Simulation summary

Formula & Functional & Minimum adsorbate–surface C–Mo distance [Å] & Minimum adsorbate–surface H–Mo distance [Å] & Minimum adsorbate–surface N–Mo distance [Å] & d_max(C-H) within the adsorbate [Å] & C–N bond distance in the adsorbate [Å] & N–H bond distance in the adsorbate [Å] \\
\hline
CH₂NH/Mo(321) adsorption system & rev-vdW-DF2 & 2.32 & 2.11 & 2.12 & 1.15 & 1.46 & 1.03 \\